Calculated properties

Within DFT (LDA), a rutile cell of 8 TiO<sub>2</sub> formula units with 4 Ti replaced with Al and 2 O atoms removed (lowest-energy config. found, stress σ = 0) (remark: not checked against measurements; the rutile cell is probably only metastable) is found to have an energy relative to 0.5 rutile TiO2 + 0.25 corundum Al2O3 of 423.4 meV per formula unit.
(111) cleavage through a layer of substitutional As on Rh sites in Rh in Fm-3m, no. 225 (As coverage 4.0 atoms nm⁻² or 1 per 4 primitive 1×1 cells, no net cell charge, cleavage through a 2.19 Å interlayer gap, As on the relaxed free surface after separation) was studied in DFT-r2SCAN, where its net Bader charge of arsenic equals 0.11 e, its nearest As–Rh separation equals 2.486 Å and its height of arsenic relative to the outermost substrate atom equals 0.02 Å.